DFT results

Crystal	Symmetry	Theory	Elastic-constant Debye temperature TD [K]
ZrTiHf₂N₄	P2/m, no. 10	GGA-PBEsol	601.5